Within r²SCAN+rVV10, Mo_4 on the (101) surface of α-cristobalite SiO$_{2}$ bearing 4.9 Cl atoms per nm² (most stable configuration found, no reaction with the surface) (remark: this method missed its lab check; a much lower form may have been missed; rests on an intact structure that is metastable against reacting with the surface) is found to have an energy gain per atom on clustering of isolated adatoms (positive if clustering is favorable) of 2.14 eV, a ΔE for detaching one adatom to infinite separation on the surface of 4.32 eV, an energy per metal atom referenced to the bulk phase of the metal of 3.61 eV, an E$_{b}$/n relative to isolated gas-phase atoms (positive = bound) of 2.38 eV and an energy to split into supported clusters of 2 and 2 atoms of 3.53 eV.

The reaction O-H* + HfCp2Me2 → O-Hf(C5H5)2Me* + CH4 (HfCp2Me2 = bis(cyclopentadienyl)dimethylhafnium) on OH-terminated amorphous HfO$_{2}$ (6.7 OH nm⁻²) (in-plane cell area 1.19 nm², pressure of the gas 10 Pa) was studied in transition-state theory on optB88-vdW//r²SCAN+rVV10 (remark: not checked against measurements; one patch of a glass that a learned potential made), where its E$_{a}$,des of the gaseous product at 250 °C (Arrhenius) equals 0.27 eV and its log10[k$_{des}$(product) (s⁻¹)] at 250 °C equals 10.4.

Within r²SCAN+rVV10, the etch step (*Ge)2(*GeH)SiF + HF(g) → (*Ge)2SiF2 + *GeH2 (HF breaking the Si-Ge dimer bond; Ge in place of three of the site's Si neighbours) on (2×1) Si(100) with H on every dimer atom, one each (surface unit cell of 1.18 nm²) (remark: this method missed its lab check on barriers) is found to have an E$_{a}$ from the adsorbed state of 1.32 eV, a TS energy relative to separated reactants of 1.00 eV and an E$_{b}$,rev of 2.45 eV.

Within RPBE//rev-vdW-DF2, adsorbed SiI$_{2}$ on Ni/Si-terminated NiSi(111) (remark: the same calculation in rev-vdW-DF2 missed its lab check on binding energies; the surface itself rearranges; a bond is so stretched that an adsorbate may be little more than its pieces; some starts fell apart, so it may be short-lived) is found to have a harmonic Gibbs free energy of adsorption at 10 Pa and 200 °C of -0.43 eV, a harmonic Gibbs free energy of adsorption at 10 Pa and 300 °C of -0.16 eV and a harmonic Gibbs free energy of adsorption at 10 Pa and 400 °C of 0.11 eV.

An In atom (bonded to 5 O and 1 H; to 6 O without the defect; 2.13 Å from the defect) at an O vacancy holding one H (charge +1; as H on metal; the missing O was bonded to 1 In, 1 Ga and 1 Zn; nearest metals Ga at 1.8 Å, Zn at 1.9 Å, In at 2.2 Å, Zn at 3.2 Å and Ga at 3.2 Å) in amorphous InGaZnO4 (cooled at 270 K/ps) was studied in r²SCAN (remark: not checked against measurements; a learned potential made the glass; without the cell's charged background, about 0.2 eV higher per unit of positive charge; with the core hole its sign may differ), where its initial-state contribution to the In 1s binding energy shift from the average over In atoms in the defect-free film equals 0.22 eV and its change in the atom's initial-state In 1s binding energy on introducing the defect equals 0.58 eV.

the reaction Ta(N(CH3)2)2(NH2)* → Ta(N(CH3)2)(NH2)* + N(CH3)2* on N-terminated ε-TaN(10-11) was studied in harmonic transition-state theory on RPBE//rev-vdW-DF2, where its log10 of the forward rate coefficient in s⁻¹ at 200 °C equals 6.6, its log10 of the forward rate coefficient in s⁻¹ at 300 °C equals 7.6, its log10 of the forward rate coefficient in s⁻¹ at 400 °C equals 8.4 and its log10(k$_{rev}$/s⁻¹) at 300 °C, per site at unit coverages equals 5.7.

Within ωB97M-V/SMD//B3LYP-D4, the first intermediate in the aqueous cleavage of the Si-N bond of Si(NHSiH3)(NH2)2-NHSiH3 (a cluster model of silicon nitride) by acid hydrolysis with H3O⁺ (3 further explicit waters, etchant at 1 mol/L, associative path; at this point: adduct) is found to have a WBI(Si–N_leaving) of 0.78, a net atomic charge of the silicon centre from intrinsic atomic orbitals of 1.72 e, a partial charge on the leaving nitrogen from intrinsic atomic orbital analysis of -1.18 e and a Si-O Wiberg bond order (new bond) of 0.39.

Within PBEsol with a finer k-mesh on r²SCAN+rVV10 geometries, a shorted capacitor of polar (Pca21) ZrO2 (111) between Si-ended CoSi2(111) electrodes (6 cation planes thick, fluorite-type CoSi2 strained to fit the film, abrupt single-domain model, polarization counted from cubic fluorite) (remark: the same calculation in r2SCAN+rVV10 missed its lab check; includes any change in the interface's bonding) is found to have a change in electron Schottky barrier height on polarization reversal (P away from minus toward the electrode) of -0.10 eV.

Within optB88-vdW//r²SCAN+rVV10, the reaction C5HF6O2* + H2O → Hhfac + OH* at a full inhibitor layer of hexafluoroacetylacetone (enol) (bound by Hhfac + NH2* → C5HO2F6* + NH3; 1.7 per nm²) on amorphous Si$_{3}$N$_{4}$ with surface densities of 4.3 NH$_{2}$ and 4.3 NH per nm² (1.16 nm² surface unit cell) (remark: r2SCAN+rVV10 missed its lab check on layers' densities and losses; its edge-sharing tetrahedra may be unusually reactive; one patch of a glass that a learned potential made; the slab has a lower form) is found to have an activation barrier relative to the adsorbed state of 1.12 eV, a TS energy relative to separated reactants of 0.78 eV, an energy of the adsorbed products relative to the separated reactants of -0.66 eV, a reaction energy from the separated reactants to the separated products of 0.40 eV and a desorption energy of the gaseous by-product of 1.06 eV.

the reactant complex of the gas-phase abstraction Pt(MeCp)(CH3)3 + H → Pt(cyclo[C(CH2)CHCHCHCH])(CH3)3 + H2 (in the doublet electronic state) was studied in ωB97X-D3(BJ), where its ΔS with respect to the free reactants at 298 K and 1 bar equals -52.9 J/(mol K), its total Hirshfeld charge of the reactant 1 fragment equals 0.00 e and its integrated spin density on the atoms of reactant 1 equals 0.01.

a peroxo species hosting self-trapped holes (charge state +2) in amorphous In-Ga-Zn-O (cation composition 1:1:2) (charge +2, as a peroxide ion, with O bonded to In at 2.11 Å, and O bonded to Ga at 1.94 Å, Zn at 2.05 Å, Zn at 2.21 Å) was studied in r²SCAN (remark: a learned potential made the glass; the holes would rather be in the valence band), where its r(O–O) equals 1.503 Å, its highest defect-mode frequency in the harmonic, fixed-host approximation equals 840 cm^-1 and its mean Bader atomic charge Q$_{B}$ of the specified O atoms equals -0.70 e.

An In atom (neighbours O at 2.04, 2.14, 2.15, 2.33 and 2.38 Å; nearest metal Ga at 3.22 Å; 4.68 Å from the defect) at interstitial H (charge 0; as H on metal; nearest metals In at 1.9 Å, Ga at 2.5 Å, In at 3.0 Å, Zn at 3.2 Å and In at 3.3 Å) in amorphous In-Ga-Zn oxide (In:Ga:Zn = 2:1:1) was studied in LAK on r²SCAN geometries (remark: a learned potential made the glass; the structure isn't a minimum in HSE06; the isotropic part lacks core polarization; this form is never the stable one in HSE06), where its ¹¹⁵In Fermi contact hyperfine coupling equals -61.4 MHz, its ¹¹⁵In hyperfine interaction along the principal axis of weakest coupling equals -59.9 MHz, its ¹¹⁵In hyperfine interaction along the principal axis of second-strongest coupling equals -62.0 MHz and its ¹¹⁵In hyperfine coupling tensor principal component (largest in magnitude) equals -62.3 MHz.

The ligand transfer F* + TiCl4 → Cl* + TiFCl3, which hands Cl to a top Zr atom (originally bonded to 6 F) on β-phase ZrF$_{4}$(100) (surface unit cell of 1.54 nm²) was studied in r²SCAN+rVV10, where its new Cl–Zr bond length in the product equals 2.32 Å.

Ru-substituting Zn at the [001] symmetric tilt Σ5 (310) grain boundary in CsCl-type RuAl (areal solute density 1/0.84 nm⁻²) was studied in PBEsol (remark: not checked against measurements), where its min E$_{seg}$ vs. substitutional solute in bulk RuAl (E$_{seg}$ < 0: segregation favored) equals -0.59 eV.

Within HSE06 (relaxed in HSE06), H interstitial in amorphous Ga-Zn-O (Ga:Zn = 1:5) (150-atom supercell, sample 7, E$_{F}$ at the CBM, referenced to ½H$_{2}$) (remark: a learned potential made the glass; not checked against measurements; includes a lasting rearrangement of the glass) is found to have a ΔE$_{f}$ of OH adjacent to two trapped electrons at its lowest-energy site (q = -1) of -0.09 eV.

Within transition-state theory on optB88-vdW//r²SCAN+rVV10, the reaction [CH3O3S]* + Hf(NMe2)4 → NMe2* + [CH3O3S]Hf(NMe2)3* (Hf(NMe2)4 = tetrakis(dimethylamido)hafnium) at a full inhibitor layer of methanesulfonic acid (bound by MeSO3H → CH3SO3* + ½ H2; 5.4 per nm²) on clean (111) surface of copper (in-plane cell area 1.48 nm², pressure of the gas 10 Pa) (remark: not checked against measurements; a lower path may exist; a surface atom is drawn up, over an unknown barrier; includes a rearrangement of the surface; no saddle was found; the product can fall back, so it assumes a further step that takes 1 s; the products lie above the transition state; the reference layer relaxed to a lower form; with estimated vibrations) is found to have a log10 of the site-normalised net rate (s⁻¹) at 150 °C, parallel reactions not considered of -4.8, a log10 of the site-normalised net rate (s⁻¹) at 250 °C, parallel reactions not considered of -7.5 and a log10 of the site-normalised net rate (s⁻¹) at 350 °C, parallel reactions not considered of -9.2.

the dissociation of adsorbed OSiO into adsorbed SiO and O on Rh(111) was studied in RPBE//rev-vdW-DF2 (remark: not checked against measurements), where its energy of reaction with all species adsorbed separately equals -0.19 eV.

wurtzite Ga0.75Sc0.25N with In on 8.33% of the cation sites (stress-free, one quasi-random Ga32Sc12In4N48 cell, lowest unconstrained path found for polarization reversal in 48 formula units) was studied in PBEsol (remark: not checked against measurements), where its ferroelectric switching barrier equals 84.2 meV per formula unit.

SiI$_{3}$CH$_{3}$ adsorbed on the Si-terminated C54 TiSi$_{2}$(111) surface was studied in rev-vdW-DF2, where its ZPE change on adsorption equals 0.01 eV, its adsorbate net charge from Bader charge analysis equals -0.01 e, its change in work function due to adsorption of one adsorbate per 1.36 nm² equals -0.73 eV and its harmonic ν$_{max}$ of the adsorbate equals 3039 cm^-1.

polar orthorhombic Hf$_{0.5}$Zr$_{0.5}$O$_{2}$ (space group 29) with cation-site Al at 6.25% and compensating O vacancies on 1.56% of the O sublattice ((001) thin film, in-plane biaxial strain -3%, one Hf$_{15}$Zr$_{15}$Al$_{2}$O$_{63}$ quasirandom supercell, homogeneous ferroelectric switching with the path passing through the tetragonal polymorph) was studied in r²SCAN (remark: the same calculation in r2SCAN+rVV10 missed its lab check; real films switch at far lower fields), where its intrinsic coercive field from the maximum slope of the switching path, forward equals 11.5 MV/cm and its intrinsic coercive field from the maximum slope of the switching path, backward equals 9.7 MV/cm.

a 3C-SiC crystal (F-43m) with 3.0×10²¹ phosphorus atoms per cubic centimeter incorporated on 6.25% of its carbon sites (neutral dopants in a periodic supercell, undoped r2SCAN lattice parameters, without SOC) was studied in HSE06 on r²SCAN geometries (remark: not checked against measurements), where its VBM energy of the doped crystal relative to the pristine VBM, after alignment at the host cores equals 0.008 eV, its Bloch spectral weight of the VB edge equals 94 %, its P character at the top of the valence band equals 9.8 %, its conduction-band shift ΔE$_{c}$ relative to the undoped crystal, aligned at the host cores equals -0.285 eV, its retained spectral weight at the conduction band minimum (CBM) equals 99 % and its fraction of the conduction band edge state on phosphorus equals 5.3 %.

Within optB88-vdW//r²SCAN+rVV10, the reaction [CH3S]* + Hf(NMe2)4 → NMe2* + [CH3S]Hf(NMe2)3 (Hf(NMe2)4 = tetrakis(dimethylamido)hafnium) at a full inhibitor layer of methanethiol (bound by MeSH → CH3S* + ½ H2; 6.3 per nm²), less one molecule per cell, on clean (0001) surface of ruthenium (1.57 nm² surface unit cell) (remark: not checked against measurements) is found to have a reaction energy from the separated reactants to the separated products of 1.51 eV.

Interstitial H next to interstitial H in MgO in Fm-3m (charge +1, spin 1/2, about D2h symmetry, nucleus: O with 6 Mg at 2.07 to 2.16 Å, 3.07 Å from the atom with the most spin, mean of 4 alike) was studied in DD-PBE0 on HSE06 geometries (remark: this charge is never the stable one), where its a$_{iso}$(¹⁷O) equals -12.7 MHz, its uniaxial hyperfine constant b of the oxygen-17 nucleus (A∥ = a + 2b) equals -2.41 MHz, its ¹⁷O nuclear quadrupole coupling e²Qq/h equals -0.21 MHz and its integrated spin magnetization in the atom's Voronoi volume equals 0.013 electrons.

sub-stoichiometric tetragonal HfO$_{2}$ (P42/nmc) with 4.69% uncompensated vacancies on O sites (unstrained Hf$_{32}$O$_{61}$ supercell) was studied in LDA (remark: not checked against measurements; the cell is held, and may deform if free), where its mean optical dielectric constant equals 5.89.

gaseous CH2NHMe (name: methylaminomethyl radical) was studied in ωB97M-V//ωB97X-D3(BJ) (remark: not checked against measurements; more diffuse functions might bind the anion more; the ion is at best metastable), where its anion VDE equals 0.09 eV.

the gas-phase dissociative electron attachment e⁻ + IrCp(SMe2) → Ir(SMe2) + Cp⁻ was studied in ωB97M-V//ωB97X-D3(BJ) (remark: not checked against measurements; a ground state's spin is unsure), where its reaction threshold energy from thermochemistry at 0 K equals 1.63 eV.

Within PBE0-D3(BJ), gaseous [ZnF2]2 is found to have a permanent dipole moment of 0.00 D, an energy of the highest-lying occupied molecular orbital of -10.31 eV, a calculated HOMO-LUMO energy gap of 7.85 eV, an E$_{ZPVE}$ of 22.8 kJ mol⁻¹, a standard molar entropy at 298 K of 375 J/(mol K) and a harmonic vibrational frequency of the most intense IR band of 682 cm^-1.

Within ωB97M-V/SMD//B3LYP-D4, HF attack on a Si(OSiH$_{3}$)$_{2}$(OCH$_{3}$)-OSiH$_{3}$ cluster representing SiO$_{2}$ with Si–O bond rupture in aqueous medium (1 M etchant, 3 more waters treated explicitly, associative channel) (remark: this method missed its lab check; in ωB97M-V/SMD it lies below a neighboring minimum, so is no barrier from that side) is found to have a ΔG‡(TS2, H transfer) measured from the separated reactants at 25 °C of 46.5 kJ mol⁻¹ and a Gibbs free energy change from the isolated reactants to transition state 3 (silicon–oxygen bond scission) at 25 °C of 43.9 kJ mol⁻¹.

Within scalar-relativistic PBE0, the W + Re system (two neutral atoms in free space) (lowest potential curve found, separated-atom asymptote set to zero) (remark: not checked against measurements; lacks spin-orbit coupling, which matters here) is found to have an interaction energy ΔE$_{int}$ at 1.1 Å of 159.9 eV, an interaction energy ΔE$_{int}$ at 1.2 Å of 94.41 eV, an interaction energy ΔE$_{int}$ at 1.3 Å of 54.49 eV, an interaction energy ΔE$_{int}$ at 1.4 Å of 30.09 eV, an interaction energy ΔE$_{int}$ at 1.5 Å of 15.33 eV and an interaction energy ΔE$_{int}$ at 1.6 Å of 6.592 eV.

Within harmonic transition-state theory on RPBE//rev-vdW-DF2, the reaction Al(CH3CH(CH2)CH3)2(hfac)* → Al(CH3CH(CH2)CH3)2* + hfac* on Al-terminated θ-CuAl2(001) (hfac: hexafluoroacetylacetonate) (remark: DFT didn't follow the whole path) is found to have a log10 of the forward rate coefficient in s⁻¹ at 200 °C of 6.2, a log10 of the forward rate coefficient in s⁻¹ at 300 °C of 7.6, a log10 of the forward rate coefficient in s⁻¹ at 400 °C of 8.6 and a log10 of the reactive sticking coefficient at 300 °C of -9.3.

a shorted capacitor of wurtzite Al0.75Sc0.25N (0001) between Si-ended NiSi2(111) electrodes (8 cation planes thick, ordered alloy with zigzag chains of the rarer cation, fluorite-type NiSi2 strained to fit the film, abrupt single-domain model) was studied in r²SCAN+rVV10 (remark: the same calculation in HSE06 missed its lab check), where its n-type Schottky barrier with polarisation pointing away from the interface equals 2.18 eV, its electron barrier Φ$_{e}$ at the interface with positive bound polarization charge equals 2.10 eV, its p-type SBH (polarization away from the interface) equals 1.87 eV and its p-type Schottky barrier with polarisation pointing towards the interface equals 1.95 eV.

Within ωB97X-D3(BJ), gaseous ZrCl4(PMe3) (name: tetrachloro(trimethylphosphine)zirconium) is found to have a zero-point vibrational energy of 3.286 eV.